First-principles data

amorphous HfO<sub>2</sub> surface with an OH density of 6.7 nm⁻², tetrakis(dimethylamido)hafnium adsorbed on a full inhibitor layer of (3-aminopropyl)triethoxysilane (bound by APTES + H* → SiC7H18NO2* + C2H6O; 1.7 per nm²), less one molecule per cell,, 1.19 nm² cell, gas at 10 Pa
functional: transition-state theory on ωB97M-V//r²SCAN+rVV10
remark: not checked against measurements; one patch of a glass that a learned potential made; the reference layer relaxed to a lower form; with estimated vibrations
log10 of the equilibrium fractional coverage by the intact molecule at 250 °C, ignoring reactions: -3.3